Calculated properties

α-cristobalite SiO2(101) with a single-silanol density of 4.9 nm⁻², band of the symmetric Ir-C stretch of CH bonded to two C and Ir (one mode per cell) at the reacting site after the step O-H* + Ir(MeCp)(chd) → O-Ir(chd)* + MeCpH (chd = 1,3-cyclohexadiene), lateral cell size 1.6 nm²; r²SCAN+rVV10 (remark: not checked against measurements; the product may have lower forms); IR intensity per cell with the field normal to the surface 3.8 km/mol